First-principles data

| compound | system | method | remark | isotropic ¹¹⁵In hyperfine coupling [MHz] | principal ¹¹⁵In hyperfine value (smallest in size) [MHz] | principal ¹¹⁵In hyperfine value (middle in size) [MHz] | principal ¹¹⁵In hyperfine value (largest in size) [MHz] |
|---|---|---|---|---|---|---|---|
| amorphous InGaZnO4 quenched at 270 K/ps | In atom (neighbours O at 2.16, 2.17, 2.18, 2.18 and 2.24 Å; nearest metal Ga at 2.87 Å; 2.14 Å from the defect) at an O vacancy (charge +1; the missing O was bonded to 3 In and 1 Ga; nearest metals In at 1.5 Å, In at 2.1 Å, In at 2.4 Å, Ga at 2.8 Å and In at 3.6 Å) | r²SCAN | not checked against measurements; a learned potential made the glass; this method's Ga and In couplings were 30 to 70% too small in two measured radicals; the isotropic part lacks core polarization; this form is never the stable one in HSE06 | 1982 | 1915 | 1922 | 2109 |